Calculated properties

Formula  Symmetry  Functional  Remark  Energy relative to the composition-weighted average of HfZrTi<sub>2</sub>O<sub>8</sub> and HfZrGe<sub>2</sub>O<sub>8</sub> in their P2 forms [meV per atom]
monoclinic HfZrTiGeO<sub>8</sub>  P2  PBE  doubtful: it includes the strain energy of another functional's geometry  -4.113